First-principles data

Within r2SCAN, Sr$_{2}$Cu$_{3}$AuAl$_{4}$ intermetallic (space group P$\bar{4}$m2, #115) is found to have a formation energy of -0.33 eV/atom.